Computed values

According to DFT-PBEsol, LiMn2O3 [C2/c] (+1% biaxial strain parallel to (100)) (remark: not the ground state) has a lattice constant a of 5.293 Å, a lattice constant b of 8.612 Å, a lattice constant c of 9.886 Å, a density of 4.883 g/cm³, a mean distance to the nearest neighbour of 2.002 Å and a shortest distance from Li to its first shell of neighbours of 2.109 Å. According to DFT-PBEsol, collapsed tetragonal CaFe2As2 [I4/mmm] (-0.8% biaxial strain in the (110) plane) has a density of states within about 0.2 eV of the Fermi level of 0.480 states/eV per atom, an energy relative to the unstrained cell of 1.465 meV/atom and a mean in-plane stress, positive in tension of -1.778 GPa. At the PET-OMat-S (machine-learned potential) level, ordered FeSe0.25Te0.75 [P-6m2] shows an energy of formation of 0.07 eV per atom. At the DFT-PBEsol level, Pb5C4Ge [R3m] shows an energy of formation of 1.30 eV per atom. According to DFT-PBE, HfMnSi [Pnma] has a density of states within about 0.4 eV of the Fermi level of 0.671 states/eV per atom, a spin polarisation near the Fermi level of 16.07 % and a largest spin moment on one atom of 1.832 μB. According to DFT-r2SCAN, MnMg2In [Fm-3m] has a density of states within about 0.2 eV of the Fermi level of 0.485 states/eV per atom, a mean Fermi velocity of 7.781 10⁵ m/s, a spin polarisation near the Fermi level of -30.26 %, a shear modulus (Hill average) of 17.50 GPa, a Young's modulus (Hill average) of 46.95 GPa and an elastic constant C11 of 54.50 GPa. At the PBEsol+D3(BJ) level, CaMgZn4As4 [P2/m] shows a volume of 18.9 Å³ per atom. According to HSE06@PBE, Mg4InNbO8 [I-4] has a calculated band gap of 4.24 eV.